{"formula": "ordered Ga0.875Al0.125P", "sg": "F-43m, cubic", "xc": "DFT-r2SCAN", "heat capacity per unit mass at constant volume and 298 K [kJ/(kg K)]": 0.451}
{"formula": "P4RuSi4", "sg": "P1, triclinic", "xc": "DFT-r2SCAN", "heat capacity per unit mass at constant volume and 298 K [kJ/(kg K)]": 0.533}